| crystal | case | method | remark | O 1s binding energy shift in the initial-state approximation, relative to the O mean in the pristine film [eV] | initial-state ΔBE(O 1s) vs. the same atom without the defect [eV] |
|---|---|---|---|---|---|
| amorphous phase of In-Ga-Zn-O with 2:1:3 cation stoichiometry | O atom (bonded to 2 In and 1 Ga; 2.85 Å from the defect) at interstitial H (charge -1; as a hydroxyl; nearest metals Zn at 2.4 Å, Zn at 2.5 Å, Ga at 2.5 Å, In at 2.8 Å and Ga at 3.0 Å) | r²SCAN | not checked against measurements; a learned potential made the glass; metals trap two of the electrons, and in HSE06 such forms are almost never as stable as charge +1; includes a lasting rearrangement of the glass; without the cell's charged background, about 0.2 eV higher per unit of positive charge; with the core hole its sign may differ | -0.80 | -0.07 |
| amorphous In-Ga oxide (In:Ga = 1:1) | O atom (bonded to 3 In and 1 Ga; 2.65 Å from the defect) at an O vacancy with one H 3.2 Å away (charge -1; as H on metal; the missing O was bonded to 3 In and 1 Ga; the metals nearest to the vacant site are Ga at 1.7 Å, In at 1.8 Å, In at 2.5 Å, Ga at 3.6 Å and Ga at 3.7 Å) | r²SCAN | not checked against measurements; a learned potential made the glass; metals trap two of the electrons, and in HSE06 such forms are almost never as stable as charge +1; without the cell's charged background, about 0.2 eV higher per unit of positive charge; with the core hole its sign may differ | -0.01 | -0.06 |
| a-Ga-Zn-O (cation ratio Ga:Zn = 2:1) | O atom (bonded to 1 Ga and 2 Zn; 3.86 Å from the defect) at an O vacancy holding two H (charge +2; as one H on metal and a hydroxyl; the missing O was bonded to 2 Ga and 1 Zn; nearest metals Ga at 1.8 Å, Ga at 1.9 Å, Zn at 3.2 Å, Ga at 3.4 Å and Ga at 3.5 Å) | r²SCAN | not checked against measurements; a learned potential made the glass; without the cell's charged background, about 0.2 eV higher per unit of positive charge; with the core hole its sign may differ | -0.13 | 0.11 |
| amorphous phase of In-Ga-Zn-O with 10:1:1 cation stoichiometry | O atom (bonded to 3 In; 3.18 Å from the defect) at an O vacancy holding one H (charge +1; as H on metal; the missing O was bonded to 1 In, 1 Ga and 1 Zn; nearest metals Ga at 1.8 Å, Zn at 2.0 Å, In at 2.2 Å, In at 3.3 Å and In at 3.7 Å) | r²SCAN | not checked against measurements; a learned potential made the glass; the structure isn't a minimum in HSE06; without the cell's charged background, about 0.2 eV higher per unit of positive charge; with the core hole its sign may differ | -0.60 | 0.20 |
| amorphous phase of In-Ga-Zn-O with 3:1:2 cation stoichiometry | O atom (bonded to 1 In, 1 Ga and 2 Zn; 3.14 Å from the defect) at an O vacancy holding one H (charge -1; as H on metal; the missing O was bonded to 1 In and 2 Zn; nearest metals Zn at 1.8 Å, Zn at 2.0 Å, In at 2.1 Å, In at 3.3 Å and Ga at 3.4 Å) | r²SCAN | not checked against measurements; a learned potential made the glass; it may ionize in a larger cell; metals trap two of the electrons, and in HSE06 such forms are almost never as stable as charge +1; without the cell's charged background, about 0.2 eV higher per unit of positive charge; with the core hole its sign may differ | 0.47 | 0.03 |
| amorphous phase of In-Ga-Zn-O with 3:2:1 cation stoichiometry | O atom (bonded to 3 In and 1 Ga; 2.55 Å from the defect) at interstitial H (charge +1; as a hydroxyl; nearest metals Ga at 2.4 Å, Zn at 2.4 Å, Zn at 2.6 Å, In at 2.6 Å and In at 2.7 Å) | r²SCAN | not checked against measurements; a learned potential made the glass; without the cell's charged background, about 0.2 eV higher per unit of positive charge; with the core hole its sign may differ | 0.33 | 0.18 |
| a-In-Ga-O (cation ratio In:Ga = 1:5) | O atom (bonded to 1 In and 2 Ga; 3.26 Å from the defect) at an O vacancy holding two H (charge +2; as one H on metal and a hydroxyl; the missing O was bonded to 1 In and 2 Ga; nearest metals Ga at 1.8 Å, Ga at 1.9 Å, In at 2.5 Å, Ga at 3.2 Å and Ga at 3.6 Å) | r²SCAN | not checked against measurements; a learned potential made the glass; without the cell's charged background, about 0.2 eV higher per unit of positive charge; with the core hole its sign may differ | 0.13 | 0.06 |
| a-Ga-Zn-O (cation ratio Ga:Zn = 1:2) | O atom (bonded to 1 Ga and 3 Zn; 3.20 Å from the defect) at interstitial H (charge +1; as a hydroxyl; nearest metals Ga at 2.5 Å, Zn at 2.6 Å, Zn at 2.7 Å, Ga at 2.8 Å and Zn at 3.0 Å) | r²SCAN | not checked against measurements; a learned potential made the glass; includes a lasting rearrangement of the glass; without the cell's charged background, about 0.2 eV higher per unit of positive charge; with the core hole its sign may differ | -0.69 | 0.00 |
| amorphous phase of In-Ga-Zn-O with 1:2:1 cation stoichiometry | O atom (bonded to 2 Ga and 1 Zn; 2.90 Å from the defect) at an O vacancy (charge 0; the missing O was bonded to 1 In, 1 Ga and 1 Zn; nearest metals Ga at 1.6 Å, Zn at 1.8 Å, In at 2.5 Å, Zn at 3.2 Å and Ga at 3.3 Å) | r²SCAN | not checked against measurements; a learned potential made the glass; with the core hole its sign may differ | -0.27 | -0.15 |
| amorphous phase of In-Ga-Zn-O with 1:3:2 cation stoichiometry | O atom (neighbours Ga at 1.82 Å (which has 4 O), Ga at 1.88 Å (4 O), Zn at 1.96 Å (3 O); 2.97 Å from the defect) at an O vacancy (charge 0; the missing O was bonded to 1 In and 2 Zn; nearest metals Zn at 1.8 Å, In at 1.8 Å, Zn at 1.8 Å, In at 3.4 Å and In at 3.4 Å) | r²SCAN | not checked against measurements; a learned potential made the glass; with the core hole its sign may differ | 0.17 | 0.23 |
| a-In-Zn-O (cation ratio In:Zn = 2:1) | O atom (bonded to 3 In and 1 Zn; to 4 In without the defect; 3.03 Å from the defect) at an O vacancy (charge +2; the missing O was bonded to 4 In; nearest metals In at 2.4 Å, In at 2.4 Å, In at 2.7 Å, In at 2.9 Å and Zn at 3.6 Å) | r²SCAN | not checked against measurements; a learned potential made the glass; without the cell's charged background, about 0.2 eV higher per unit of positive charge; with the core hole its sign may differ | 0.28 | -0.14 |
| a-In-Ga-O (cation ratio In:Ga = 2:1) | O atom (bonded to 2 In and 2 Ga; 3.77 Å from the defect) at an O vacancy holding one H (charge +1; as H on metal; the missing O was bonded to 1 In and 2 Ga; nearest metals Ga at 1.8 Å, Ga at 2.0 Å, In at 2.6 Å, In at 3.3 Å and In at 3.3 Å) | r²SCAN | not checked against measurements; a learned potential made the glass; without the cell's charged background, about 0.2 eV higher per unit of positive charge; with the core hole its sign may differ | 0.03 | 0.19 |